Formula  Symmetry  System  Functional  Remark  Defect formation energy [eV]
NiCo$_{3}$Si$_{8}$  Cmmm  neutral Si interstitial, 24-atom supercell, referenced to the pure elements  PET-OMat-S (machine-learned potential)  -  2.87
WMoS4  -  neutral W-on-Mo antisite in a sheet, 36-atom cell, from the pure elements  PBE  -  0.19
Si8CGe7  P1  neutral Si vacancy (site 4 of 4), 32-atom cell, from the pure elements  PET-OMat-S (machine-learned potential)  -  2.21
NaS$_{2}$  I-42d  neutral S vacancy defect (2-fold site), 24-site supercell, μ_Na at the Na-rich limit  PBE  -  -0.46
Ga$_{2}$NAs  P-4m2  neutral N interstitial, 32-atom supercell, referenced to the pure elements  PET-OMat-S+D3(BJ) (machine-learned potential)  -  0.72
Zr$_{2}$Hf$_{2}$N$_{3}$  R3m  neutral N vacancy defect (next to 6 Zr), 28-atom supercell, referenced to the pure elements  PBE  -  3.59
IrLaSi$_{3}$  I4mm  neutral Si vacancy defect (4-fold site), 25-atom supercell, referenced to the pure elements  PBEsol  -  2.50
AlInAsSb  P3m1  neutral Sb-on-In antisite defect, 36-atom supercell, referenced to the pure elements  SCAN  doubtful: it includes the strain energy of another functional's geometry  1.72
Nb$_{2}$Ta$_{2}$Sr$_{2}$Ba$_{3}$O$_{15}$  P3m1  neutral O vacancy defect (site 2 of 5), 24-atom supercell, referenced to the pure elements  PBE  doubtful: it includes the strain energy of another functional's geometry  6.15
WZrSi  P31m  neutral Si vacancy defect (next to 3 W and 6 Zr), 27-atom supercell, referenced to the pure elements  PBEsol  -  3.91
Si  C2/m  neutral lattice vacancy (site 3 of 4), 48-atom supercell, referenced to the pure elements  SCC-DFTB (tight binding)  doubtful  3.71
Bi$_{2}$O$_{2}$Se  I4/mmm  neutral Bi-on-Se antisite defect, 25-atom supercell, referenced to the pure elements  PBE  -  2.53
AuAg  R-3m  neutral O interstitial, 32-atom cell, Ag-rich  PBEsol  doubtful: it includes the strain energy of another functional's geometry  0.73
Hf3ZrMoWN6  R3  neutral Hf vacancy (site 2 of 3), 48-atom cell, from the pure elements  PET-OMat-S (machine-learned potential)  doubtful: the cell's symmetry or starting geometry may have kept it from a lower structure  1.25
Ag$_{7}$Au  Pmm2  neutral Ag vacancy defect (site 1 of 7), 32-site supercell, μ_Ag at the Ag-rich limit  PBE  doubtful: it includes the strain energy of another functional's geometry  0.69
GeSi$_{7}$  Amm2  neutral H interstitial, 32-site supercell, μ_Si at the Si-rich limit  PBE  doubtful: it includes the strain energy of another functional's geometry  1.50